{"formula": "Cs₂ReBr₅F", "sg": "I4mm", "xc": "r²SCAN+rVV10", "me* [m_e]": 14.00}
{"formula": "LiBe₂AlSe₄", "sg": "I-42m", "xc": "r²SCAN", "me* [m_e]": 0.42}
{"formula": "K₆CdF₈", "sg": "Fm-3m", "xc": "r²SCAN", "me* [m_e]": 0.62}
{"formula": "sodalite-type Sr₄Al₆O₁₂S", "xc": "r²SCAN", "me* [m_e]": 0.44}
{"formula": "FeGaSbO6", "sg": "C2/c", "xc": "r²SCAN+U", "me* [m_e]": 1.40}
{"formula": "HfGe2F8", "sg": "C2/m", "xc": "r²SCAN+rVV10", "me* [m_e]": 1.10}
{"formula": "Zn₄P₆N₁₂S", "sg": "I-43m", "xc": "r²SCAN", "me* [m_e]": 0.86}
{"formula": "Rb₆O₂BrCl", "sg": "Cmmm", "xc": "r²SCAN+rVV10", "me* [m_e]": 0.39}
{"formula": "KNaLaBiO5", "sg": "P4/nmm", "xc": "r²SCAN", "me* [m_e]": 0.52}
{"formula": "EuAsO₂I", "sg": "P2₁/m", "xc": "r²SCAN", "me* [m_e]": 0.87}
{"formula": "KLa₂GaO₅", "sg": "I4/mcm", "xc": "r²SCAN", "me* [m_e]": 1.50}
{"formula": "RbSO₄F", "sg": "P-1", "xc": "r²SCAN", "me* [m_e]": 16.00}
{"formula": "LiPr(CO3)2", "sg": "C2/c", "xc": "r²SCAN", "me* [m_e]": 1.80}
{"formula": "CsCl-type CsF", "sg": "Pm-3m", "xc": "r²SCAN", "me* [m_e]": 0.62}
{"formula": "calcite LuBO₃", "xc": "r²SCAN", "me* [m_e]": 0.48}
{"formula": "Ag2PS3", "sg": "P21/c", "xc": "r²SCAN", "me* [m_e]": 1.70}